{"compound": "AgTaCl6", "space_group": "R-3, rhombohedral", "system": "silver-site nickel (NiAg), 1 in 4", "method": "DFT (r2SCAN)", "ΔE_sub [eV]": 0.35}
{"compound": "CdZn7SeTe7", "space_group": "Pm, monoclinic", "system": "neutral antisite zinc on the tellurium sublattice (ZnTe) (site 6 of 7), 32-atom cell", "method": "DFT-PBEsol", "calculated highest occupied to lowest unoccupied eigenvalue gap [eV]": 0.000}
{"compound": "ordered Cd0.375Zn0.625Te", "space_group": "R3m, rhombohedral", "system": "neutral tellurium monovacancy (VTe) (site 1 of 8), 48-atom cell", "method": "r²SCAN+D4", "calculated width of the largest electronic gap close to EF [eV]": 1.310, "calculated highest occupied to lowest unoccupied eigenvalue gap [eV]": 1.310}
{"compound": "ferruccite (NaBF4)", "space_group": "Cmcm, orthorhombic", "system": "(100)-oriented surface, 10.2 Å film", "method": "DFT-PBEsol", "surface energy per unit area [J/m²]": 0.10}
{"compound": "ZnTiF6", "space_group": "Fm-3m, cubic", "system": "neutral fluorine monovacancy (VF), 32-atom cell", "method": "MVS", "calculated width of the largest electronic gap close to EF [eV]": 4.629, "calculated highest occupied to lowest unoccupied eigenvalue gap [eV]": 0.000}
{"compound": "InGa3Al2N6", "space_group": "P31m, trigonal", "system": "nitrogen-site carbon (CN) (next to 1 Al and 3 Ga), 1 in 18", "method": "DFT (r2SCAN)", "lattice parameter a [Å]": 5.574, "cell parameter along the c axis [Å]": 5.228, "⟨dNN⟩ (dopant site, 4-fold coordination) [Å]": 1.981, "lattice volume change on a per-atom basis [%]": 0.821}
{"compound": "V3Ru2", "space_group": "P4/mmm, tetragonal", "method": "r²SCAN+rVV10", "heat of formation [eV per atom]": -0.31}
{"compound": "Sc10FeRu", "space_group": "P-1, triclinic", "method": "DFT (r2SCAN)", "Ru–neighbour distance averaged over the 8 closest atoms [Å]": 2.744}
{"compound": "SrBaCaNSb", "space_group": "Pmmm, orthorhombic", "method": "vdW-DF2", "arithmetic mean of the Voigt and Reuss shear moduli [GPa]": 32.29, "E_Hill [GPa]": 77.41, "enthalpy of mixing ΔH_mix from the P4/mmm end members SrCa2NSb and SrBa2NSb [meV atom⁻¹]": 36.66, "Poisson's ratio (Voigt–Reuss–Hill average)": 0.199, "longitudinal sound velocity vl (polycrystalline) [km s⁻¹]": 4.412, "transverse wave speed cT in a polycrystalline solid [km s⁻¹]": 2.706}
{"compound": "Mo2RuCu", "space_group": "P4mm", "method": "hybrid DFT (HSE06)", "remark": "doubtful: it includes the strain energy of another functional's geometry", "heat of formation [eV per atom]": 0.27}
{"compound": "La2Ni2Au", "space_group": "Cmmm, orthorhombic", "method": "hybrid DFT (HSE06)", "bulk modulus [GPa]": 76}
{"compound": "MgZn2P2(11-20) surface", "space_group": "P-3m1, trigonal", "system": "3.9 Å film", "method": "hybrid DFT (HSE06)", "ionization potential [eV]": 5.44}